[r2SCAN] GeSn3O8 (Immm) (remark: doubtful: it includes the strain energy of another functional's geometry): formation energy = -1.88 eV per atom